Simulation summary

HSE06 hybrid DFT gives BaMnO(BO₃) (Pnma, orthorhombic) an electronic permittivity of 3.70, a refractive index of 1.92, a birefringence of 0.171, a reflectance below the gap of 0.100 and an electronic polarisability of 10.1 Å³ per formula unit.
HSE06 hybrid DFT predicts that TaVO₅ (Pnma, orthorhombic) has an electronic permittivity of 4.01, a refractive index of 2.00, a birefringence of 0.030, a reflectance below the gap of 0.111 and an electronic polarisability of 13.8 Å³ per formula unit.
HSE06 hybrid DFT gives quadruple perovskite Cs₄Bi₂MnCl₁₂ an electronic permittivity of 3.18, a refractive index of 1.78, a birefringence of 0.001, a reflectance below the gap of 0.079 and an electronic polarisability of 59.5 Å³ per formula unit.
r2SCAN meta-GGA predicts that AgBiZnF₆ (P3̄1c, trigonal) (remark: has imaginary modes) has an electronic permittivity of 2.78, a refractive index of 1.67, a birefringence of 0.102, a reflectance below the gap of 0.063, an electronic polarisability of 12.2 Å³ per formula unit and a highest polar longitudinal frequency of 425 cm-1.
r2SCAN meta-GGA gives KTh₂(PO₄)₃ (C2/c, monoclinic) (remark: has imaginary modes) an electronic permittivity of 3.11, a refractive index of 1.76, a birefringence of 0.050, a reflectance below the gap of 0.076, an electronic polarisability of 23.9 Å³ per formula unit and a highest polar longitudinal frequency of 1192 cm-1.
r2SCAN meta-GGA predicts that YInF6 (Fm-3m) (remark: has imaginary modes) has an electronic permittivity of 1.94, an ionic permittivity of 3.60, a refractive index of 1.39, a birefringence of 0.000, a reflectance below the gap of 0.027 and an electronic polarisability of 8.72 Å³ per formula unit.
r2SCAN+U and HSE06 predicts that Ba₃Zr₂VO₉ (C2/m, monoclinic) has an electronic permittivity of 4.70, an ionic permittivity of 57.0, a refractive index of 2.17, a birefringence of 0.045, a reflectance below the gap of 0.136 and an electronic polarisability of 27.6 Å³ per formula unit.
r2SCAN meta-GGA gives cubic Y₂O₃ (Ia3̄, cubic) an electronic permittivity of 3.75, an ionic permittivity of 9.02, a refractive index of 1.94, a birefringence of 0.000, a reflectance below the gap of 0.102 and an electronic polarisability of 8.52 Å³ per formula unit. Experiment gives Y2O3 (Ia-3) an electronic permittivity of 3.7 (square of refractive index) and a refractive index of 1.9 (at 1000 nm).